DFT results

PBEsol run on Br2O2SmY (Imma) finished: net spin moment = 0.83 μB per atom
HSE06 run on CaN4SrZr2 (P4mm) finished: calculated minimum vertical band gap = 2.440 eV
PBEsol run on Cd2CsMg2P3 (P4mm) finished: average volume per atom = 24.8 Å^3/atom
PET-OMAD-S (machine-learned potential) run on Al5As3InSb3 (P3m1) (remark: without LO-TO splitting) finished: ω_max(Γ) = 353 1/cm
PET-OMat-S (machine-learned potential) run on F6NiZr (Fm-3m), -1.5% biaxial strain in the (001) plane (remark: without LO-TO splitting) finished: ω_max(Γ) = 683 1/cm
PBEsol run on CaRhGa3 (I4mm) finished: room-temperature resistivity = 28.7 μΩ cm
r2SCAN run on Mg2SeTe (I-42d), -0.75% biaxial strain in the (100) plane finished: lowest optical phonon frequency at Γ (imaginary shown as negative) = 67.46 1/cm, mean phonon thermal conductivity κph at a temperature of 300 K = 10.83 W/mK, lattice thermal conductivity κ⊥ (normal to c) at 300 K = 10.95 W/mK, lattice thermal conductivity in the c direction at 300 K = 10.60 W/mK, isotropic average of the lattice thermal conductivity tensor at 300 K in the absence of isotopic disorder = 11.37 W/mK
evGW0@PBEsol run on BiK2Te4Y (P2/m) finished: calculated minimum vertical band gap = 2.425 eV
r2SCAN run on Ga2Hf3InIr3Mg3 (Imm2) (remark: doubtful) finished: electron effective mass m* = 1.21 mₑ
PBEsol run on Ra2SrHf2O7 (I4/mmm) finished: incompressibility = 127 GPa
r2SCAN run on LiSr2AsO (P4/mmm) finished: ΔHf = -1.88 eV/atom
PET-OMAD-S (machine-learned potential) run on AlPtCu4 (F-43m) finished: Hill-averaged shear modulus GH = 41.95 GPa, E_Hill = 116.2 GPa, elastic stiffness constant C11 = 217.1 GPa, elastic stiffness constant C12 = 145.6 GPa, elastic stiffness constant C44 = 46.70 GPa, Poisson's ratio (Voigt–Reuss–Hill average) = 0.386